First-principles data

crystal & space group & case & measured & functional & result \\
\hline
cinnabar mercury telluride & - & -0.5% (0001) biaxial strain & unstrained HgTe (phase not stated): band gap = 0.0 eV (zero-gap material) & r2SCAN & computed band gap 0.9 eV \\
trigonal Sn2Si & P3m1, trigonal & - & - & PET-OMat-S (machine-learned potential) & shear modulus (Hill average) 26.58 GPa; Young's modulus (Hill average) 66.36 GPa; elastic constant C11 82.04 GPa; elastic constant C12 25.92 GPa; elastic constant C13 22.06 GPa; elastic constant C33 91.70 GPa \\